At the RPBE//r2SCAN+rVV10 level, the reaction O-H* + O-HfBr3* → (O)2HfBr2* + HBr (later ligand exchange; following O-H* + HfBr4 → O-HfBr3* + HBr; the grafted Hf is bonded to two O and one OH of the surface) on hydroxylated m-HfO2(-111) (2.3 terminal OH nm⁻², 2.3 bridging OH nm⁻²) (A = 1.31 nm² per surface cell) (remark: r2SCAN+rVV10 missed its lab check on barriers; a lower path may exist; other bonds change too; the saddle may be that of another motion) shows a barrier height of 1.50 eV, an E_a,rev (from adsorbed products) of 0.08 eV and a max(E_j − E_i) over all states i and later states j of the reaction path, including the desorbed state of 1.50 eV.
According to HSE06-D3(BJ)//r2SCAN+rVV10, the reaction Sn (second layer) + Si (top layer) → Sn (top layer) + Si (second layer) (direct exchange between the top two layers; the two bonded atoms swap places directly, with no adatom or vacancy to help) on H-covered Si(001)-2×1, strained by +1.5% in its plane (A = 2.44 nm² per surface cell) (remark: not checked against measurements) has a barrier height of 2.95 eV and a ΔE‡_rev of 2.84 eV.
According to rev-vdW-DF2//r2SCAN+rVV10, the reaction HfCl4 → HfCl3* + Cl* (dissociative adsorption) on adsorbate-free Ge(100) reconstructed p(2×2) with buckled dimers (A = 1.28 nm² per surface cell) (remark: r2SCAN+rVV10 missed its lab check on barriers) has a transition-state energy relative to the adsorbed state of 0.20 eV, an energy of the transition state above the separated reactants of -0.64 eV and a ΔE‡_rev of 0.02 eV.
At the HSE06-D3(BJ)//r2SCAN+rVV10 with a CCSD(T) cluster correction level, the reaction Si2H5* + H* → SiH2* + SiH4(g) (elimination from an adsorbed fragment; the group's SiH3 leaves with the other site's H, and its Si atom bonds to that site) at two bonded surface atoms (Si-Si2H5 and Si-H) on otherwise H-covered Si(110) (1.25 nm² cell) (remark: not checked against measurements; a lower path may exist) shows an activation energy E_a of 3.09 eV and an activation barrier for the reverse reaction, starting from the adsorbed products of 1.53 eV.
At the r2SCAN+rVV10 level, the reaction N-H* + Hf(NEtMe)4 → N-Hf(NEtMe)3* + HNEtMe (Hf(NEtMe)4 = tetrakis(ethylmethylamido)hafnium) on AlN(0001) with 0.75 ML NH2 + 0.25 ML NH3 on the surface Al atoms (A = 1.00 nm² per cell) (remark: this method missed its lab check on barriers; crowded by its periodic images; the polar slab has an unscreened field) shows a ΔE‡ (from the adsorbed state) of 0.96 eV and a saddle-point energy relative to the isolated reactants of -0.04 eV.
At the r2SCAN+rVV10 level, the etch step (*O)2SiF2 + HF(g) + H2O(g) → (*O)SiF3 + *OH + H2O(g) (HF breaking the Si-O back bond, with H2O as the proton's relay; once the site has reacted with 1 HF) on α-cristobalite SiO2(101) with 4.9 single silanols per nm² (1.63 nm² cell) (remark: this method missed its lab check on barriers; the saddle may be that of another motion) shows a ΔE‡ relative to the adsorbed state of 0.79 eV, a ΔE_TS (relative to the separated reactants) of -0.53 eV, a reverse activation barrier relative to the adsorbed products of 0.54 eV and a largest cumulative energy rise from any state to a later one on the reaction and desorption pathway of 0.90 eV.
At the RPBE//r2SCAN+rVV10 level, the reaction Be (adatom) + In (top layer) → Be (top layer) + In (adatom) (an adatom's exchange into the top layer) on bare InAs(110) (A = 1.57 nm² per surface cell) (remark: not checked against measurements) shows a barrier height of 0.18 eV and a ΔE‡_rev of 1.85 eV.
According to r2SCAN+rVV10, the reaction CH3* + H* → CH2* + H2(g) (elimination from an adsorbed fragment; the group's H leaves with the other site's H, and its C atom bonds to that site) at two neighbouring atoms of a step's edge (Si-CH3 and Si-H) on otherwise H-covered 4H-SiC(000-1) with bilayer steps (2.62 nm² cell) (remark: not checked against measurements) has a barrier height of 3.96 eV and an E_a,rev (from adsorbed products) of 1.25 eV.
According to rev-vdW-DF2//r2SCAN+rVV10, the reaction Mo(NMe2)4 → C8H23MoN4* + H* (by C-H scission; Mo(NMe2)4 = tetrakis(dimethylamido)molybdenum) on bare Co(0001) (0.84 nm² cell) (remark: r2SCAN+rVV10 missed its lab check on barriers; crowded by its periodic images) has a ΔE‡ (from the adsorbed state) of 0.63 eV and a saddle-point energy relative to the isolated reactants of -1.89 eV.
At the HSE06-D3(BJ)//r2SCAN+rVV10 level, the etch step *Ga + *OH + HF(g) → *Ga-F + H2O(g) (HF turning OH into H2O) on GaN(10-10), with one OH on each top Ga and one H on each top N (0.99 nm² cell) (remark: not checked against measurements) shows an intrinsic activation barrier (referenced to the adsorbed reactants) of 0.27 eV, a ΔE_TS vs. isolated reactants of -0.51 eV, an E_a,rev (from adsorbed products) of 0.11 eV and a max(E_later − E_earlier) over all pairs of states on the reaction pathway, desorption included of 0.58 eV.
At the RPBE//r2SCAN+rVV10 level, the etch step (*Ge)(*Si)SiCl2 + HCl(g) → (*Ge)SiCl3 + *SiH (HCl breaking the Si-Si back bond; once the site has reacted with 1 Cl2) on Si0.5Ge0.5(100)-(2×1), with one Cl on each dimer atom (1.22 nm² cell) (remark: r2SCAN+rVV10 missed its lab check on barriers; includes the strain of a crowded layer; one random arrangement of the alloy) shows a ΔE‡ relative to the adsorbed state of 2.18 eV, a ΔE_TS (relative to the separated reactants) of 2.24 eV, an activation barrier in the reverse direction of 2.46 eV and an overall activation barrier (maximum energy increase from any state to a subsequent one) of 2.24 eV.
At the r2SCAN+rVV10 level, the etch step HBr(g) → Br (on 3 Y) + H (on 1 O) (HBr splitting its H-Br bond, starting over Y and O) on fluorinated C-type (bixbyite) Y2O3(111) with 3.1 μ-F per nm² (simulation cell of 1.94 nm²) (remark: not checked against measurements; no saddle was found) shows an activation energy relative to the start of the reaction path of 0.00 eV.
According to HSE06-D3(BJ)//r2SCAN+rVV10, the reaction NH3(g) + CH3* → NH2* + CH4(g) (exchange with a surface group; the molecule's H atom bonds to the surface group's C atom, and the rest of the molecule stays on the surface) at a surface Ga atom on Al0.25Ga0.75N (10-10) surface, otherwise clean (H on an adjacent N, 1.29 nm² surface cell) (remark: not checked against measurements; a higher saddle may lie on the way; one random arrangement of the alloy; the barrier may be largely the molecule's release from another site; the saddle covers only a later part of the step) has a transition-state energy relative to the adsorbed state of 1.56 eV, an energy of the transition state above the separated reactants of -0.12 eV and an E_a,rev (from adsorbed products) of 0.57 eV.
At the RPBE//r2SCAN+rVV10 level, the reaction Hf(NEtMe)4 → Hf(NEtMe)3* + NEtMe* (Hf(NEtMe)4 = tetrakis(ethylmethylamido)hafnium) on bare Ru(0001) (1.01 nm² cell) (remark: r2SCAN+rVV10 missed its lab check on barriers; crowded by its periodic images) shows a ΔE‡ (from the adsorbed state) of 1.04 eV and a saddle-point energy relative to the isolated reactants of 1.92 eV.
At the r2SCAN+rVV10 level, the etch step *Ga + *OH + HF(g) → *Ga-F + H2O(g) (HF turning OH into H2O) on GaAs(110), with one OH on each top Ga and one H on each top As (surface area of 1.35 nm² per cell) (remark: not checked against measurements; the surface is metastable, as it has a lower form) shows a ΔE‡ relative to the adsorbed state of 0.31 eV, a ΔE_TS (relative to the separated reactants) of -0.59 eV, a reverse activation barrier relative to the adsorbed products of 0.41 eV and a largest cumulative energy rise from any state to a later one on the reaction and desorption pathway of 0.60 eV.
According to r2SCAN+rVV10, the reaction C (adatom) + Si (top layer) → C (top layer) + Si (adatom) (an adatom's exchange into the top layer) on clean 2×1 surface of pseudomorphic Si0.75Ge0.25(001) with the Si in-plane lattice parameter (in-plane strain −1.0%) (A = 2.36 nm² per surface cell) (remark: not checked against measurements; one random arrangement of the alloy) has a barrier height of 1.05 eV and a ΔE‡_rev of 1.18 eV.
According to r2SCAN+rVV10, the ligand transfer O* + SF4 → O-SF3* + F*, which hands F to a top Zn atom (originally bonded to 3 O) on ZnO(10-10) (wurtzite, P6_3mc, bare surface) (surface area of 1.34 nm² per cell) (remark: not checked against measurements) has a ΔE‡ relative to the adsorbed state of 0.07 eV, a ΔE_TS (relative to the separated reactants) of -1.42 eV, an activation barrier in the reverse direction of 0.05 eV and an overall activation barrier (maximum energy increase from any state to a subsequent one) of 0.07 eV.
At the HSE06-D3(BJ)//r2SCAN+rVV10 level, the ligand transfer F* + NbCl5 → Cl* + NbFCl4, which hands Cl to a top Ga atom (originally bonded to 3 F and 2 O) on surface-fluorinated β-Ga2O3(010), 11.6 F nm⁻² (surface area of 1.37 nm² per cell) (remark: r2SCAN+rVV10 missed its lab check on barriers; a higher saddle may lie on the way; a lower path may exist; the surface is metastable, as it has a lower form) shows a ΔE‡ relative to the adsorbed state of 0.53 eV, a ΔE_TS (relative to the separated reactants) of -1.44 eV and a reverse activation barrier relative to the adsorbed products of 0.09 eV.
According to r2SCAN+rVV10, the reaction RuO4 → RuO4* (in which the surface's Si-N bond parts) at a full inhibitor layer of butylamine (bound by BuNH2 → C4H11N*; 1.7 per nm²) on a-Si3N4 slab terminated by NH2 (4.3 nm⁻²) and NH (4.3 nm⁻²) (A = 1.16 nm² per cell) (remark: not checked against measurements; from a constrained structure, not a true saddle; its edge-sharing tetrahedra may be unusually reactive; one patch of a glass that a learned potential made; the adsorbed precursor is ionized, so this holds only at about one per cell; the slab has a lower form) has a ΔE‡ (from the adsorbed state) of 4.29 eV.
At the r2SCAN+rVV10 level, the ligand transfer F* + SiCl4 → Cl* + SiFCl3, which hands Cl to a top Zn atom (originally bonded to 5 F) on ZnF2 surface with (110) orientation (surface area of 1.65 nm² per cell) (remark: this method missed its lab check on barriers) shows a ΔE‡ relative to the adsorbed state of 0.66 eV, a ΔE_TS (relative to the separated reactants) of -0.17 eV, a reverse activation barrier relative to the adsorbed products of 0.90 eV and a largest cumulative energy rise from any state to a later one on the reaction and desorption pathway of 0.66 eV.
According to optB88-vdW//r2SCAN+rVV10, the reaction Ru(dmbd)(CO)2* + H2 → Ru(dmbd)(CO)2(H2) (which leaves the surface) on a-TiO2 substrate with 4.1 OH per nm² after the Ru(DMBD)(CO)3 precursor has reacted to give surface-bound Ru(DMBD)(CO)2 and free CO (A = 1.46 nm² per cell) (remark: not checked against measurements; one patch of a glass that a learned potential made) has a ΔE‡ (from the adsorbed state) of 0.60 eV, a saddle-point energy relative to the isolated reactants of 0.35 eV, an adsorbed-product state energy with respect to the isolated reactants of -0.11 eV, a reaction energy from the separated reactants to the separated products of 0.79 eV and a byproduct desorption energy, E_des of 0.90 eV.
According to ωB97M-V//r2SCAN+rVV10, the reaction [C5H7O2]* + Ru(EtCp)2 → EtCp* + [C5H7O2]Ru(EtCp)* (Ru(EtCp)2 = bis(ethylcyclopentadienyl)ruthenium) at a full inhibitor layer of acetylacetone (enol) (bound by Hacac + OH* → C5H7O2* + H2O; 3.1 per nm²) on amorphous Ta2O5 with 4.7 OH per nm² (1.27 nm² cell) (remark: not checked against measurements; a higher saddle may lie on the way; crowded by its periodic images; from a constrained structure, not a true saddle; one patch of a glass that a learned potential made; the constraint may raise the top; the slab has a lower form) has a ΔE‡ (from the adsorbed state) of 4.67 eV.
According to rev-vdW-DF2//r2SCAN+rVV10, the etch step *Al + *F → AlF(g) (the Al is an adatom, and takes F from the terrace) on NiAl(110) with 1.1 F per nm² on its terrace (0.92 nm² cell) (remark: not checked against measurements; another form of the site takes a further ligand with no barrier) has an activation energy barrier of 0.03 eV, a reverse activation barrier relative to the adsorbed products of 1.31 eV and a largest cumulative energy rise from any state to a later one on the reaction and desorption pathway of 2.14 eV.
At the r2SCAN+rVV10 level, the reaction Mo(CO)5* + H2 → Mo(CO)5(H2) (which leaves the surface) on hydroxylated monoclinic ZrO2(-111), with 4.5 bridging OH per nm², carrying the product of Mo(CO)6 → Mo(CO)5* + CO (A = 1.33 nm² per cell) (remark: not checked against measurements) shows a ΔE‡ (from the adsorbed state) of 0.99 eV, a saddle-point energy relative to the isolated reactants of 0.78 eV, an adsorbed-product state energy with respect to the isolated reactants of 0.44 eV, a reaction energy from the separated reactants to the separated products of 1.17 eV and a byproduct desorption energy, E_des of 0.72 eV.